{"compound": "CuInSe₂ doped to 10^17.2 cm⁻³ with zinc and prepared at a growth temperature of 600 °C, a copper share of 1 and an anion share of 1", "method": "VASP (PBEsol with hybrid band edges)", "remark": "in holes, at the solubility limit", "log10 of the maximum achievable doping in cm⁻³": 5.167}
{"compound": "GaAs, doped with 10^19.65 cm⁻³ Be, grown at 700 °C with anion share 0.5", "method": "Our DFT code (r2SCAN)", "remark": "in holes, at the solubility limit", "log10 of the maximum achievable doping in cm⁻³": 20.49}
{"compound": "Ge, doped with 10^20.5 cm⁻³ Ga, grown at 900 °C", "method": "VASP (PBEsol with hybrid band edges)", "remark": "in holes, at the solubility limit", "log10 of the maximum achievable doping in cm⁻³": 20.67}
{"compound": "4H-SiC, doped with 10^17.8 cm⁻³ Al, grown at 1500 °C with anion share 1", "method": "HSE06 defect energies in mass action", "remark": "in holes, at the solubility limit", "log10 of the maximum achievable doping in cm⁻³": 18.08}
{"compound": "Ge:B (N_B = 10^20.55 cm⁻³, T_growth = 900 °C)", "method": "VASP (PBEsol)", "remark": "in holes, at the solubility limit", "log10 of the maximum achievable doping in cm⁻³": 19.72}
{"compound": "CdTe with 25% ZnTe, doped with 10^17.4 cm⁻³ As, grown at 420 °C with anion share 0.2", "method": "Our DFT code (r2SCAN)", "remark": "in holes, at the solubility limit", "log10 of the maximum achievable doping in cm⁻³": 19.02}
{"compound": "GaSb, doped with 10^20.4 cm⁻³ Zn, grown at 700 °C with anion share 1", "method": "VASP (PBEsol with hybrid band edges)", "remark": "in holes, at the solubility limit", "log10 of the maximum achievable doping in cm⁻³": 20.49}
{"compound": "magnesium-doped GaAs with a dopant concentration of 10^15.4 cm⁻³, annealed at 450 °C after growth at 625 °C, an anion share of 0.5 and a hydrogen partial pressure of 10^−1 bar", "method": "VASP (PBEsol with hybrid band edges)", "remark": "in holes, at the solubility limit", "log10 of the maximum achievable doping in cm⁻³": 17.97}